NiSi in Pmmn, (100) face, 4.4 Å film
functional: r²SCAN
N(E) within ~0.2 eV of EF: 0.317 states/eV per atom

HfVN2 in P-6m2
functional: PBE
N(E) within ~0.2 eV of EF: 0.463 states/eV per atom
⟨vF⟩: 3.158 10⁵ m/s

MnNiAlSi in F-43m, (110) face, 6.0 Å film
functional: PBE
remark: doubtful
N(E) within ~0.2 eV of EF: 0.550 states/eV per atom
spin polarisation in the vicinity of the Fermi level: -11.24 %
largest local spin magnetic moment μ_spin: 3.123 Bohr magnetons

HfSeTe in P3m1, 2D form, 1 layer
functional: PBE+D3(BJ)
N(E) within ~0.2 eV of EF: 0.222 states/eV per atom

PdAu2, (001) film, about 12 Å thick
functional: LDA
N(E) within ~0.2 eV of EF: 0.434 states/eV per atom

BeZrB, (11-20) thin film, about 8 Å thick (on the ordered crystal's own axes), with Mg for the outermost Be
functional: LDA
N(E) within ~0.2 eV of EF: 0.520 states/eV per atom

In in P6_3/mmc, (0001) face, 19.4 Å film
functional: PBE
N(E) within ~0.2 eV of EF: 0.534 states/eV per atom

MnPdNiAl in P4mm, (110) face, 8.3 Å film
functional: WC
N(E) within ~0.2 eV of EF: 0.453 states/eV per atom
spin polarisation in the vicinity of the Fermi level: -10.85 %
largest local spin magnetic moment μ_spin: 4.216 Bohr magnetons

TiVC2 in P4/mmm, (110) face, 16.8 Å film
functional: LDA
N(E) within ~0.2 eV of EF: 0.376 states/eV per atom

TiSi in Cmmm, (100) surface, 7.2 Å film
functional: PBEsol
N(E) within ~0.2 eV of EF: 0.671 states/eV per atom

hexagonal close-packed Rh, (0001) face, 6.5 Å film
functional: LDA
N(E) within ~0.2 eV of EF: 2.080 states/eV per atom

Cu2Zn in Cmcm, (001) surface, 9.2 Å film
functional: revPBE+D3(BJ)
remark: doubtful
N(E) within ~0.2 eV of EF: 0.287 states/eV per atom

CsCl-type ScAg, (110) face, 14.6 Å film
functional: PBEsol
N(E) within ~0.2 eV of EF: 1.044 states/eV per atom

NbMo in Cmmm, (100) face, 9.6 Å film
functional: PBEsol
N(E) within ~0.2 eV of EF: 1.268 states/eV per atom

FeW3 in Fm-3m, (110) surface, 4.4 Å film
functional: PBEsol
N(E) within ~0.2 eV of EF: 1.182 states/eV per atom
spin polarisation in the vicinity of the Fermi level: 26.81 %
largest local spin magnetic moment μ_spin: 1.512 Bohr magnetons

CoFe in Cmmm, (100) face, 5.6 Å film
functional: WC
N(E) within ~0.2 eV of EF: 1.154 states/eV per atom
spin polarisation in the vicinity of the Fermi level: -61.41 %
largest local spin magnetic moment μ_spin: 2.789 Bohr magnetons

VHfTaSe6 in R3
functional: PBE
N(E) within ~0.2 eV of EF: 0.433 states/eV per atom
spin polarisation in the vicinity of the Fermi level: 49.71 %
largest local spin magnetic moment μ_spin: 1.925 Bohr magnetons

TaNbC2 in P-6m2, (11-20) surface, 3.7 Å film
functional: PBE
N(E) within ~0.2 eV of EF: 0.309 states/eV per atom

Mn3Ir in P6_3/mmc
functional: LDA
N(E) within ~0.2 eV of EF: 1.053 states/eV per atom

CoNiB2 in Amm2, (010) face, 7.3 Å film
functional: LDA
N(E) within ~0.2 eV of EF: 0.604 states/eV per atom

Mn3Sn in P6_3/mmc, (0001) face, 8.6 Å film
functional: r²SCAN
N(E) within ~0.2 eV of EF: 0.815 states/eV per atom
spin polarisation in the vicinity of the Fermi level: -44.48 %
largest local spin magnetic moment μ_spin: 3.706 Bohr magnetons

CoNiSi4 in P4/mmm
functional: PBE
N(E) within ~0.2 eV of EF: 0.202 states/eV per atom

Pt2SSe3 in Cm, (010) face, 7.4 Å film
functional: PBEsol
N(E) within ~0.2 eV of EF: 0.605 states/eV per atom

ThTl3 in Pm-3m, (111) face, 11.0 Å film
functional: r²SCAN
remark: doubtful
N(E) within ~0.2 eV of EF: 0.368 states/eV per atom

Ta3VSe8 in C2/m, 2D form, 2 layers
functional: LDA
N(E) within ~0.2 eV of EF: 0.408 states/eV per atom

Si2CGe in Pmn21
functional: LDA
N(E) within ~0.2 eV of EF: 0.175 states/eV per atom

rock-salt InN
functional: RPBE
remark: doubtful
N(E) within ~0.2 eV of EF: 0.026 states/eV per atom

HfTiGe2Si2 in F222
functional: PBE
N(E) within ~0.2 eV of EF: 0.350 states/eV per atom

PtBi2 in P31m, (10-10) face, 17.3 Å film
functional: PBEsol
N(E) within ~0.2 eV of EF: 0.540 states/eV per atom

HfTa2Si6 in C222
functional: PBE
N(E) within ~0.2 eV of EF: 0.212 states/eV per atom

MoReS4 in Cm, 2D form, 1 layer
functional: PBE
N(E) within ~0.2 eV of EF: 0.502 states/eV per atom

NiAl3 in C2/m, (010) face, 8.3 Å film
functional: r²SCAN
N(E) within ~0.2 eV of EF: 0.380 states/eV per atom